Ag2Ge4Sb5As in Cm
functional: DFT-r2SCAN
formation energy: 0.10 eV per atom

KTlAg4Nb2S8 in Pm
functional: vdW-DF-C09
remark: doubtful: it includes the strain energy of another functional's geometry
formation energy: -0.75 eV per atom

B7N5P2 in I-4m2
functional: DFT-r2SCAN
formation energy: -0.67 eV per atom

Ca4TeSBr2 in P2/m
functional: r2SCAN+D3(BJ)-ATM+SOC
formation energy: -1.91 eV per atom

Rb2LuGaBrCl5 in P1
functional: DFT (LDA)
remark: doubtful: it includes the strain energy of another functional's geometry
formation energy: -1.96 eV per atom

KTl3F4 in Pm
functional: MS0
formation energy: -1.91 eV per atom

Pb3In2O5Se in P4/mmm
functional: DFT (LDA)
formation energy: -1.26 eV per atom

AgGe2SiP4 in Fmm2
functional: PBEsol+D3
remark: doubtful: it includes the strain energy of another functional's geometry
formation energy: -0.03 eV per atom